N-type carriers in Ba3 O13 P4 (P-1, #2) was studied in HSE06 + spin-orbit coupling, where its Seebeck coefficient at 300 K (doping 1e+18 per cm³) equals -404 μV/K, its Seebeck coefficient at 300 K (doping 1e+19 per cm³) equals -213 μV/K and its Seebeck coefficient at 300 K (doping 1e+20 per cm³) equals -68 μV/K.

Within r2SCAN + spin-orbit coupling, p-type conduction in Ba3 Ca1 O4 (Amm2, #38) is found to have a Seebeck coefficient at 300 K (doping 1e+18 per cm³) of 629 μV/K, a Seebeck coefficient at 300 K (doping 1e+19 per cm³) of 433 μV/K, a Seebeck coefficient at 300 K (doping 1e+20 per cm³) of 250 μV/K and a Seebeck coefficient at 300 K (doping 1e+21 per cm³) of 107 μV/K.